First-principles data

| formula | case | theory | titanium–chlorine distance for the bond that the reaction cleaves [Å] | Mayer bond order for the titanium–chlorine bond that undergoes cleavage in the reaction | C–Cl separation for the bond created by the reaction [Å] | C–Cl Mayer BO (bond made in the reaction) |
|---|---|---|---|---|---|---|
| pre-reaction complex for the gas-phase abstraction reaction Ti(CH₃)Cl₃ + CH₃ → Ti(CH₃)Cl₂ + CH₃Cl | doublet | ωB97X-D3(BJ) | 2.19 | 1.13 | 3.31 | 0.00 |